Computed values

DFT-r2SCAN run on hexagonal Cu3 Ni2 Y1 (#191) finished: calculated band gap = 0.00 eV
r2SCAN+U run on monoclinic Fe1 Na1 O8 W2 (#13) finished: density = 6.76 g/cm³, energy above competing phases = -15 meV/atom
DFT-PBE run on cubic Pt1 Yb2 (#205) finished: formation energy = -0.77 eV/atom
DFT-r2SCAN run on Ba2HfZrO6 (R-3m) finished: net magnetic moment = 0.00 μB/atom
r2SCAN+U run on rhombohedral Cs2 F6 Ni1 Pd1 (#160) finished: volume = 16.9 Å³/atom
the RPA on the volume (on PBEsol's orbitals) run on Fe2SeS3 (Pc) finished: volume by the RPA = 14.33 Å³ per atom
the learned potential PET-MAD (on structures that it relaxed and DFT didn't) run on PaNi2B2C (I4/mmm), ion: Cu, by: interstitial finished: migration barrier for interstitial Cu, by a learned potential = 0.34 eV
r2SCAN+U run on tetragonal F7 Mn1 Rb3 (#127) finished: calculated least direct gap = 2.70 eV
r2SCAN+rVV10 run on HfSeS (R-3m) finished: net magnetic moment = 0.00 μB/atom
DFT-r2SCAN run on orthorhombic Ni1 Si1 V1 (#62) finished: net magnetic moment = 0.00 μB/atom
DFT-r2SCAN run on K4IrO5 (I4) finished: net magnetic moment = 0.00 μB/atom
DFT-HSE06 run on tetragonal Ca1 Hf1 N2 (#129) finished: formation energy = -1.44 eV/atom
DFT-HSE06 run on defect chalcopyrite HgGa2Se4 (I-4) finished: calculated least direct gap = 1.90 eV; vs measured: smallest direct gap = 1.95 eV (thiogallate, 300 K, optical)
DFT-r2SCAN run on orthorhombic Cs1 Mg2 P3 Zn2 (#47) finished: volume = 23.2 Å³/atom
DFT-HSE06 run on rhombohedral Fe3 Li4 Mo1 O8 (#160) finished: calculated least direct gap = 1.93 eV, density = 4.80 g/cm³
r2SCAN linear response run on monoclinic Na2 O6 Ru1 Ta1 (#14), transition: Néel finished: Curie-Weiss temperature by linear response = -715 K
DFT-r2SCAN run on rhombohedral Co14 Sn7 Te6 Zr13 (#146) finished: calculated least direct gap = 0.93 eV
HSE06+D3 run on orthorhombic F3 I1 Sn2 (#59) finished: formation energy = -1.83 eV/atom
r2SCAN+rVV10 run on RbK4As2 (R-3m) finished: volume = 36.1 Å³/atom
DFT-HSE06 run on tetragonal F4 Mn1 Ni1 (#113) finished: volume = 12.2 Å³/atom
DFT-r2SCAN run on Cr2S2Cl (Pnma) finished: formation energy = -1.08 eV/atom
DFT-PBE run on cubic Co7 Si6 Ta4 (#229) finished: formation energy = -0.54 eV/atom
r2SCAN+rVV10 run on monoclinic Al1 Rb6 Sb3 (#11) finished: static dielectric constant = 10.9
r2SCAN+rVV10 run on SrCrF4 (I4/mcm) (remark: the magnetic order is undecided) finished: net magnetic moment = 0.67 μB/atom